Simulation summary

## ZnFeSr2O6 [Fm-3m], external pressure of 9 GPa
WC results
mean density of states in a window of roughly ±0.2 eV centred on EF: 0.427 states/eV per atom
spin polarization near EF: -79.51 %
largest single-site spin moment (m_max): 2.314 μB